Calculated properties

formula, symmetry, method, result, experimental value
weberite-type La3TaO7, Cmcm, r2SCAN shifted to the HSE06 gap, n∞ 2.03; electronic dielectric constant 4.12; 589 nm refractive index 2.07; Δn(λ → ∞) 0.025; 589 nm birefringence 0.028; Abbe number 37, -
Rb3Bi2Br3Cl6, P321, r2SCAN shifted to the HSE06 gap with spin–orbit coupling, n∞ 1.97; electronic dielectric constant 3.88; 589 nm refractive index 2.12; Δn(λ → ∞) 0.030; 589 nm birefringence 0.042; energy at which direct absorption first reaches 1 per micrometre 2.73 eV, -
CoFeF4, P21/c, r2SCAN+U shifted to the HSE06 gap, n∞ 1.54; electronic dielectric constant 2.39; 589 nm refractive index 1.56; Δn(λ → ∞) 0.011; 589 nm birefringence 0.011; Abbe number 62, -
GeO2N, P2/m, r2SCAN+rVV10 shifted to the HSE06 gap, n∞ 1.69; electronic dielectric constant 2.85; 589 nm refractive index 1.71; Δn(λ → ∞) 0.093; 589 nm birefringence 0.097; Abbe number 52, -
C10H5FO3, P-1, r2SCAN+rVV10 shifted to the HSE06 gap, n∞ 1.92; electronic dielectric constant 3.68; 589 nm refractive index 2.05; Δn(λ → ∞) 0.709; 589 nm birefringence 0.918; Abbe number 6.2, -
KBeAs, Pnma, r2SCAN shifted to the HSE06 gap, n∞ 2.42; electronic dielectric constant 5.87; 589 nm refractive index 2.71; Δn(λ → ∞) 0.391; 589 nm birefringence 0.609; energy at which direct absorption first reaches 1 per micrometre 2.84 eV, -
C19H15NOS2, P21, r2SCAN+rVV10 shifted to the HSE06 gap, n∞ 1.84; electronic dielectric constant 3.37; 589 nm refractive index 1.89; Δn(λ → ∞) 0.172; 589 nm birefringence 0.189; Abbe number 22, -
Rb2InHCl6, Cm, r2SCAN+rVV10 shifted to the HSE06 gap, n∞ 1.69; electronic dielectric constant 2.85; 589 nm refractive index 1.71; Δn(λ → ∞) 0.026; 589 nm birefringence 0.028; Abbe number 40, -
BiO(IO3), Pca21, r2SCAN+rVV10 shifted to the HSE06 gap, n∞ 2.28; electronic dielectric constant 5.20; 589 nm refractive index 2.36; Δn(λ → ∞) 0.084; 589 nm birefringence 0.095; Abbe number 21, -
CaCuGeO4·H2O, P21/c, r2SCAN shifted to the HSE06 gap, n∞ 1.73; electronic dielectric constant 3.00; 589 nm refractive index 1.76; Δn(λ → ∞) 0.044; 589 nm birefringence 0.058; Abbe number 35, -
Ag2Cr2VS6, C2/m, r2SCAN shifted to the HSE06 gap, n∞ 3.01; electronic dielectric constant 9.03; 589 nm refractive index 3.10; Δn(λ → ∞) 0.360; 589 nm birefringence 0.198; energy at which direct absorption first reaches 1 per micrometre 1.36 eV, -
KTlVCl4, I4mm, r2SCAN+U+rVV10 shifted to the HSE06 gap, n∞ 1.83; electronic dielectric constant 3.36; 589 nm refractive index 1.87; Δn(λ → ∞) 0.014; 589 nm birefringence 0.014; Abbe number 30, -
Eu2TeF2, I4/mmm, r2SCAN shifted to the HSE06 gap, n∞ 2.19; electronic dielectric constant 4.80; 589 nm refractive index 2.37; Δn(λ → ∞) 0.093; 589 nm birefringence 0.105; energy at which direct absorption first reaches 1 per micrometre 2.39 eV, -
Mo3SeCl7, Cm, r2SCAN+U+rVV10 shifted to the HSE06 gap, n∞ 2.41; electronic dielectric constant 5.81; 589 nm refractive index 2.78; Δn(λ → ∞) 0.307; 589 nm birefringence 0.742; energy at which direct absorption first reaches 1 per micrometre 2.20 eV, -
NaAuO, I4/mmm, r2SCAN shifted to the HSE06 gap with spin–orbit coupling, n∞ 2.25; electronic dielectric constant 5.04; 589 nm refractive index 2.43; Δn(λ → ∞) 0.183; 589 nm birefringence 0.276; energy at which direct absorption first reaches 1 per micrometre 2.41 eV, -
CsCmO2, P63/mmc, r2SCAN shifted to the HSE06 gap, n∞ 2.01; electronic dielectric constant 4.05; 589 nm refractive index 2.07; Δn(λ → ∞) 0.075; 589 nm birefringence 0.082; Abbe number 26, -
(N2H6)Cl2, Pa-3, r2SCAN+rVV10 shifted to the HSE06 gap, n∞ 1.60; electronic dielectric constant 2.55; 589 nm refractive index 1.61; Abbe number 53; energy at which direct absorption first reaches 1 per micrometre 7.15 eV; calculated onset energy in excess of the band gap Eg 0.27 eV, -
Ti2RhIrSb2, Pm, r2SCAN shifted to the HSE06 gap, n∞ 3.86; electronic dielectric constant 14.9; 589 nm refractive index 4.73; Δn(λ → ∞) 0.002; 589 nm birefringence 0.009; energy at which direct absorption first reaches 1 per micrometre 2.31 eV, -
Na2UTiO6, R3, r2SCAN shifted to the HSE06 gap with spin–orbit coupling, n∞ 1.99; electronic dielectric constant 3.97; 589 nm refractive index 2.05; Δn(λ → ∞) 0.205; 589 nm birefringence 0.234; Abbe number 23, -
SrCa2Bi2, P-3m1, r2SCAN+rVV10 shifted to the HSE06 gap, n∞ 2.95; electronic dielectric constant 8.70; 589 nm refractive index 4.25; Δn(λ → ∞) 0.101; 589 nm birefringence 0.168; energy at which direct absorption first reaches 1 per micrometre 1.74 eV, -
ZnAl2TeSe3, P1, r2SCAN+rVV10 shifted to the HSE06 gap, n∞ 2.49; electronic dielectric constant 6.18; 589 nm refractive index 2.64; Δn(λ → ∞) 0.019; 589 nm birefringence 0.030; Abbe number 13, -
AgInGeTe4, I-4, r2SCAN+rVV10 shifted to the HSE06 gap, n∞ 3.27; electronic dielectric constant 10.7; 589 nm refractive index 4.18; Δn(λ → ∞) 0.025; 589 nm birefringence 0.402; energy at which direct absorption first reaches 1 per micrometre 1.50 eV, -
CH2CoO3, R-3, r2SCAN+U+rVV10 shifted to the HSE06 gap, n∞ 1.62; electronic dielectric constant 2.63; 589 nm refractive index 1.64; Δn(λ → ∞) 0.052; 589 nm birefringence 0.056; Abbe number 42, -
Si, C2/m, r2SCAN shifted to the HSE06 gap, n∞ 3.37; electronic dielectric constant 11.3; 589 nm refractive index 3.86; Δn(λ → ∞) 0.144; 589 nm birefringence 0.239; energy at which direct absorption first reaches 1 per micrometre 2.21 eV, "Si (Fd-3m): refractive index 3.5 (at 1300 nm), electronic permittivity 11.9 (optical frequency)"
GdDyCu2O2Se2, P4mm, r2SCAN shifted to the HSE06 gap, n∞ 2.61; electronic dielectric constant 6.80; 589 nm refractive index 2.80; Δn(λ → ∞) 0.083; 589 nm birefringence 0.135; energy at which direct absorption first reaches 1 per micrometre 2.47 eV, -
SrCa2FeH8, P-3m1, r2SCAN shifted to the HSE06 gap, n∞ 1.90; electronic dielectric constant 3.60; 589 nm refractive index 1.94; Δn(λ → ∞) 0.036; 589 nm birefringence 0.040; Abbe number 28, -
LiTl3Mn2Cl8, P-3m1, r2SCAN+U+rVV10 shifted to the HSE06 gap, n∞ 1.88; electronic dielectric constant 3.52; 589 nm refractive index 1.92; Δn(λ → ∞) 0.085; 589 nm birefringence 0.094; Abbe number 28, -
Rb2W3O9(TeO3), P31c, r2SCAN shifted to the HSE06 gap, n∞ 2.03; electronic dielectric constant 4.14; 589 nm refractive index 2.10; Δn(λ → ∞) 0.015; 589 nm birefringence 0.024; Abbe number 23, -
ordered Ba0.5Sr0.5Hf0.5Zr0.5O3, F-43m, r2SCAN shifted to the HSE06 gap, n∞ 2.00; electronic dielectric constant 3.98; 589 nm refractive index 2.03; Abbe number 39; energy at which direct absorption first reaches 1 per micrometre 5.25 eV; calculated onset energy in excess of the band gap Eg 0.26 eV, -
BaCaLaBiO6, P-1, r2SCAN shifted to the HSE06 gap, n∞ 2.02; electronic dielectric constant 4.08; 589 nm refractive index 2.08; Δn(λ → ∞) 0.043; 589 nm birefringence 0.046; Abbe number 23, -
Mg3SnTe4, I-42m, r2SCAN+rVV10 shifted to the HSE06 gap, n∞ 2.60; electronic dielectric constant 6.74; 589 nm refractive index 3.50; Δn(λ → ∞) 0.073; 589 nm birefringence 0.581; energy at which direct absorption first reaches 1 per micrometre 2.10 eV, -
CaTiTeO6, P-31c, r2SCAN shifted to the HSE06 gap, n∞ 1.94; electronic dielectric constant 3.77; 589 nm refractive index 1.98; Δn(λ → ∞) 0.131; 589 nm birefringence 0.145; Abbe number 30, -